At the PBEsol level, a random distribution of interstitial oxygen in Al₂Cu in I4/mcm, tetragonal (concentration of 11.9 per 100 host sites) (remark: a cell changed shape, which a film might not allow) shows an RMS atomic displacement from lattice sites of 0.10 Å, a largest principal strain against the perfect crystal at equal volume (in any cell, uncertain by up to 2 points) of 3.6 % and an average interstitial–Al coordination number of 4.
At the PBEsol level, randomly distributed P_Mo substitutional defects in Mo in Im3̄m, cubic (concentration of 12.0 per 100 host sites) shows an RMS atomic displacement from lattice sites of 0.12 Å and a largest principal strain against the perfect crystal at equal volume (in any cell, uncertain by up to 2 points) of 0.7 %.
At the PBEsol level, a random distribution of interstitial oxygen in TiSi₂ in Fddd, orthorhombic (concentration of 11.9 per 100 host sites) (remark: the interstitials may not be on their most stable site; not fully relaxed) shows an RMS atomic displacement from lattice sites of 0.25 Å, a largest principal strain against the perfect crystal at equal volume (in any cell, uncertain by up to 2 points) of 0.7 %, an average interstitial–Si coordination number of 2.1 and an average interstitial–Ti coordination number of 0.9.
At the PBEsol level, a random distribution of interstitial hydrogen in Cu in Fm3̄m, cubic (concentration of 5.8 per 100 host sites) shows an RMS atomic displacement from lattice sites of 0.03 Å, a largest principal strain against the perfect crystal at equal volume (in any cell, uncertain by up to 2 points) of 0.6 % and an average interstitial–Cu coordination number of 6.
According to PBEsol, randomly placed Si atoms on Ta sites in Ta2Si in I4/mcm (6.2 per 100 lattice sites, or 9% of the Ta sites) has an RMS atomic displacement from lattice sites of 0.10 Å and a largest principal strain against the perfect crystal at equal volume (in any cell, uncertain by up to 2 points) of 1.2 %.
At the PBEsol level, randomly placed N vacancies in TiN in Fm-3m (5.8 per 100 lattice sites, or 12% of the N sites) shows an RMS atomic displacement from lattice sites of 0.05 Å and a largest principal strain against the perfect crystal at equal volume (in any cell, uncertain by up to 2 points) of 0.2 %.
According to PBEsol, anti-site disordering in PtSi in Pnma, orthorhombic (S_LRO = 0.90, versus 1 for the ordered crystal and 0 for random site occupancy) (remark: the perfect host distorts too; part may come from the host's own distortion) has an RMS atomic displacement from lattice sites of 0.17 Å and a largest principal strain against the perfect crystal at equal volume (in any cell, uncertain by up to 2 points) of 1.9 %.
At the PBEsol level, randomly distributed Rh_Al substitutional defects in AlRh in Pm3̄m, cubic (11.8 defects per 100 lattice sites, i.e. 24% of the Al sublattice) (remark: a cell changed shape, which a film might not allow) shows an RMS atomic displacement from lattice sites of 0.16 Å and a largest principal strain against the perfect crystal at equal volume (in any cell, uncertain by up to 2 points) of 3.5 %.
According to PBEsol, Al lattice sites left vacant at random in AlTi in P4/mmm, tetragonal (2.9 defects per 100 lattice sites, i.e. 6% of the Al sublattice) has an RMS atomic displacement from lattice sites of 0.03 Å and a largest principal strain against the perfect crystal at equal volume (in any cell, uncertain by up to 2 points) of 1.1 %.
At the PBEsol level, randomly distributed Si_Rh substitutional defects in RhSi in Pnma, orthorhombic (12.0 defects per 100 lattice sites, i.e. 24% of the Rh sublattice) (remark: a cell changed shape, which a film might not allow) shows an RMS atomic displacement from lattice sites of 0.27 Å and a largest principal strain against the perfect crystal at equal volume (in any cell, uncertain by up to 2 points) of 13.2 %.
At the PBEsol level, randomly placed Pd vacancies in PdSi in Pnma (6.2 per 100 lattice sites, or 12% of the Pd sites) (remark: a cell changed shape, which a film might not allow) shows an RMS atomic displacement from lattice sites of 0.14 Å and a largest principal strain against the perfect crystal at equal volume (in any cell, uncertain by up to 2 points) of 3.3 %.
At the PBEsol level, randomly distributed Mo_Si substitutional defects in MoSi₂ in I4/mmm, tetragonal (3.2 defects per 100 lattice sites, i.e. 5% of the Si sublattice) shows an RMS atomic displacement from lattice sites of 0.09 Å and a largest principal strain against the perfect crystal at equal volume (in any cell, uncertain by up to 2 points) of 0.6 %.
At the PBEsol level, anti-site disordering in AlIr in Pm3̄m, cubic (S_LRO = 0.00, versus 1 for the ordered crystal and 0 for random site occupancy) (remark: the lattice partly rebuilt itself on relaxing; a cell changed shape, which a film might not allow) shows an RMS atomic displacement from lattice sites of 0.63 Å and a largest principal strain against the perfect crystal at equal volume (in any cell, uncertain by up to 2 points) of 4.9 %.
According to PBEsol, randomly distributed Si_Co substitutional defects in Co in P6₃/mmc, hexagonal (c = 3.1/100 per lattice site, FM starting guess) has an RMS atomic displacement from lattice sites of 0.01 Å and a largest principal strain against the perfect crystal at equal volume (in any cell, uncertain by up to 2 points) of 0.2 %.
At the PBEsol level, Ni lattice sites left vacant at random in Ni₃Si in Pm3̄m, cubic (5.8 defects per 100 lattice sites, i.e. 8% of the Ni sublattice) shows an RMS atomic displacement from lattice sites of 0.07 Å and a largest principal strain against the perfect crystal at equal volume (in any cell, uncertain by up to 2 points) of 0.6 %.
At the PBEsol level, a random distribution of interstitial hydrogen in Ta in Im3̄m, cubic (concentration of 3.0 per 100 host sites) shows an RMS atomic displacement from lattice sites of 0.03 Å, a largest principal strain against the perfect crystal at equal volume (in any cell, uncertain by up to 2 points) of 0.3 % and an average interstitial–Ta coordination number of 4.
At the PBEsol level, randomly placed Li vacancies in LiAl in Fd-3m (6.2 per 100 lattice sites, or 12% of the Li sites) shows an RMS atomic displacement from lattice sites of 0.11 Å and a largest principal strain against the perfect crystal at equal volume (in any cell, uncertain by up to 2 points) of 0.2 %.
At the PBEsol level, a random distribution of interstitial nitrogen in WSi₂ in I4/mmm, tetragonal (concentration of 5.8 per 100 host sites) shows an RMS atomic displacement from lattice sites of 0.13 Å, a largest principal strain against the perfect crystal at equal volume (in any cell, uncertain by up to 2 points) of 1.3 %, an average interstitial–Si coordination number of 2.3 and an average interstitial–W coordination number of 1.9.
According to PBEsol, randomly distributed Al_Zr substitutional defects in ZrN in Fm3̄m, cubic (2.9 defects per 100 lattice sites, i.e. 6% of the Zr sublattice) has an RMS atomic displacement from lattice sites of 0.06 Å and a largest principal strain against the perfect crystal at equal volume (in any cell, uncertain by up to 2 points) of 0.2 %.
According to PBEsol, a random distribution of V on the Si sublattice of VSi₂ in P6₂22, hexagonal (12.2 defects per 100 lattice sites, i.e. 18% of the Si sublattice) has an RMS atomic displacement from lattice sites of 0.09 Å and a largest principal strain against the perfect crystal at equal volume (in any cell, uncertain by up to 2 points) of 1.4 %.
At the PBEsol level, Pd lattice sites left vacant at random in Al₃Pd₂ in P3̄m1, trigonal (6.0 defects per 100 lattice sites, i.e. 15% of the Pd sublattice) shows an RMS atomic displacement from lattice sites of 0.07 Å and a largest principal strain against the perfect crystal at equal volume (in any cell, uncertain by up to 2 points) of 0.5 %.
At the PBEsol level, a random distribution of interstitial hydrogen in CoSi₂ in Fm3̄m, cubic (concentration of 5.8 per 100 host sites) shows an RMS atomic displacement from lattice sites of 0.07 Å, a largest principal strain against the perfect crystal at equal volume (in any cell, uncertain by up to 2 points) of 0.9 %, an average interstitial–Si coordination number of 4 and an average interstitial–Co coordination number of 1.
At the PBEsol level, antisite disorder in Re2Al in I4/mmm (long-range order parameter -0.01, where 1 is ordered and 0 random) (remark: a cell changed shape, which a film might not allow) shows an RMS atomic displacement from lattice sites of 0.15 Å and a largest principal strain against the perfect crystal at equal volume (in any cell, uncertain by up to 2 points) of 5.3 %.
At the PBEsol level, randomly placed Si vacancies in CoSi in P213 (3.1 per 100 lattice sites, or 6% of the Si sites, begun with parallel moments) shows an RMS atomic displacement from lattice sites of 0.08 Å and a largest principal strain against the perfect crystal at equal volume (in any cell, uncertain by up to 2 points) of 0.1 %.
According to PBEsol, randomly distributed O_N substitutional defects in TaN in Fm3̄m, cubic (12.0 defects per 100 lattice sites, i.e. 24% of the N sublattice) (remark: the perfect host distorts too; part may come from the host's own distortion; the lattice partly rebuilt itself on relaxing; a cell changed shape, which a film might not allow) has an RMS atomic displacement from lattice sites of 0.41 Å and a largest principal strain against the perfect crystal at equal volume (in any cell, uncertain by up to 2 points) of 16.9 %.
According to PBEsol, anti-site disordering in Al₃Ni₂ in P3̄m1, trigonal (S_LRO = 0.90, versus 1 for the ordered crystal and 0 for random site occupancy) has an RMS atomic displacement from lattice sites of 0.11 Å and a largest principal strain against the perfect crystal at equal volume (in any cell, uncertain by up to 2 points) of 0.2 %.
At the PBEsol level, randomly placed Y atoms on Al sites in Al2Y in Fd-3m (5.9 per 100 lattice sites, or 9% of the Al sites) shows an RMS atomic displacement from lattice sites of 0.11 Å and a largest principal strain against the perfect crystal at equal volume (in any cell, uncertain by up to 2 points) of 0.3 %.
At the PBEsol level, randomly placed Si atoms on Ti sites in TiC in Fm-3m (12.0 per 100 lattice sites, or 24% of the Ti sites) shows an RMS atomic displacement from lattice sites of 0.06 Å and a largest principal strain against the perfect crystal at equal volume (in any cell, uncertain by up to 2 points) of 0.3 %.
According to PBEsol, randomly placed Al atoms on Zr sites in Al3Zr in Pm-3m (5.8 per 100 lattice sites, or 23% of the Zr sites) has an RMS atomic displacement from lattice sites of 0.06 Å and a largest principal strain against the perfect crystal at equal volume (in any cell, uncertain by up to 2 points) of 0.3 %.
At the PBEsol level, N lattice sites left vacant at random in W₂N in I4₁/amd, tetragonal (6.2 defects per 100 lattice sites, i.e. 19% of the N sublattice) shows an RMS atomic displacement from lattice sites of 0.09 Å and a largest principal strain against the perfect crystal at equal volume (in any cell, uncertain by up to 2 points) of 1.4 %.
According to PBEsol, a random distribution of interstitial oxygen in TaSi₂ in P6₂22, hexagonal (concentration of 3.2 per 100 host sites) (remark: the interstitials may not be on their most stable site) has an RMS atomic displacement from lattice sites of 0.12 Å, a largest principal strain against the perfect crystal at equal volume (in any cell, uncertain by up to 2 points) of 0.4 %, an average interstitial–Si coordination number of 2 and an average interstitial–Ta coordination number of 0.3.
At the PBEsol level, Os lattice sites left vacant at random in Al₃Os₂ in I4/mmm, tetragonal (6.0 defects per 100 lattice sites, i.e. 15% of the Os sublattice) shows an RMS atomic displacement from lattice sites of 0.11 Å and a largest principal strain against the perfect crystal at equal volume (in any cell, uncertain by up to 2 points) of 0.8 %.